DFT results

* Bi2Ca5I4 (space group No. 10): r²SCAN+rVV10 mean atomic volume 37.2 Å3/atom